| Compound | Space group | System | Functional | Remark | Result |
|---|---|---|---|---|---|
| dissociative ionization of gaseous IrBr(CO)2 to IrBr(CO)⁺ + CO + 2e⁻ by electron impact | - | - | r2SCAN-D4//ωB97X-D3(BJ) | not checked against measurements | thermochemical threshold energy at 0 K 11.84 eV |
| otherwise hydrogen-covered silicon (110) face | - | band of the umbrella of GeH3 bonded to Si (one mode per cell) at the reacting site after the step GeH4(g) → GeH3* + H* (at two bonded surface atoms (bare Si and bare Si)), 1.3 nm² cell | GGA-PBEsol | not checked against measurements; the product may have lower forms; rough, from few k-points | infrared intensity (per cell, summed over both in-plane directions) 150 km/mol |
| fragmentation of a free CdBr molecule into atomic cadmium and the Br⁻ anion upon electron capture | - | - | ωB97M-V//ωB97X-D3(BJ) | not checked against measurements | thermochemical threshold energy at 0 K -1.74 eV |
| OsSi | Pm-3m | Si_Os | RPBE + dilute-defect thermodynamics | not checked against measurements; uses lower magnetic states in which it wasn't relaxed | effective (Arrhenius) formation energy at 300 °C (stoichiometric crystal) 2.72 eV; effective (Arrhenius) formation energy at 300 °C (0.2 at.% excess Os) 4.65 eV; effective (Arrhenius) formation energy at 300 °C (0.2 at.% excess Si) 0.79 eV |
| β-Si3N4(0001) with 6.0 Cl and 6.0 NH per nm² | - | surface Si atom (bonded to 4 N; 3.2 Å below the surface's top heavy atom; one of 9 alike) | PBEsol ΔSCF on r2SCAN+rVV10 geometries | its lab check passed, but had no case like this | core-level Si 2p3/2 binding energy (from the vacuum level, calibrated to one measured line) 106.75 eV |
| Ru(0001) slab with an ordered (2×2) overlayer of O adatoms in threefold hcp positions (¼ monolayer) | - | surface Ru atom (bonded to 9 Ru, and to C of the adsorbate; 1.2 Å below the adsorbate-free surface's top heavy atom) beside intact adsorbed HfCp2Me2, coverage 0.99 per nm² | RPBE ΔSCF on r2SCAN+rVV10 geometries | its lab check passed, but had no case like this; at best metastable, as a reacted form is lower | core-level Ru 3d5/2 binding energy (from the Fermi level, calibrated to one measured line) 279.70 eV; core-level Ru 3d5/2 binding-energy shift (relative to the substrate's own line) -0.29 eV |
| 3C-SiC | F-43m | P_Si–v_C pair, in its lowest form at each charge | HSE | it may have changed its form; not checked against measurements | transition level above the valence band top at -2% biaxial strain in the (001) plane in the most favourable orientation (+2/+1) 0.797 eV |
| gas-phase reaction WF6 + H2O2 → W(OOH)F5 + HF | - | - | transition-state theory with Eckart tunneling on r2SCAN-D4//ωB97X-D3(BJ) | the same calculation in ωB97M-V missed its lab check on rates | log10 of the rate constant in cm³ molecule⁻¹ s⁻¹ (100 °C, high-pressure limit) -22.7; log10 of the rate constant in cm³ molecule⁻¹ s⁻¹ (200 °C, high-pressure limit) -20.8; log10 of the rate constant in cm³ molecule⁻¹ s⁻¹ (300 °C, high-pressure limit) -19.5; log10 of the rate constant in cm³ molecule⁻¹ s⁻¹ (400 °C, high-pressure limit) -18.6 |
| reaction Al(NH2)(g) + e⁻ → Al(g) + NH2⁺(g) + 2e⁻ | - | - | r2SCAN-D4//ωB97X-D3(BJ) | not checked against measurements | thermochemical threshold energy at 0 K 15.25 eV |
| nitrogen-doped polar orthorhombic HfO2 (space group Pca2_1), N on 3.12% of anion sites, compensating V_O on 1.56% of O sites | - | stress-free, Hf32O61N2 cell | HSE | not checked against measurements | mean optical permittivity 4.48 |
| amorphous In-Ga-Zn oxide (In:Ga:Zn = 2:1:1) | - | O atom (of a hydroxyl; neighbours In at 2.14 Å (which has 5 O), In at 2.35 Å (6 O), In at 2.41 Å (6 O); H at 0.976 Å; 0.98 Å from the defect) at interstitial H (charge -1; as a hydroxyl; nearest metals In at 2.4 Å, In at 2.6 Å, Zn at 2.6 Å, In at 2.6 Å and In at 3.3 Å) | HSE06 ΔSCF on r2SCAN geometries | a learned potential made the glass; it may ionize in a larger cell; metals trap two of the electrons, and in HSE06 such forms are almost never as stable as charge +1; without the cell's charged background, about 0.2 eV higher per unit of positive charge | core-level O 1s binding-energy shift (relative to its element's mean in the defect-free film) 0.79 eV |
| Ga and La co-doped wurtzite AlN (4.17% and 4.17% of cation sites, respectively) | - | stress-free, one quasi-random Al44Ga2La2N48 cell | r2SCAN+rVV10 | - | density 3.654 g/cm³; effective polar phonon frequency (perpendicular to c) 626 cm-1; effective polar phonon frequency (along c) 571 cm-1 |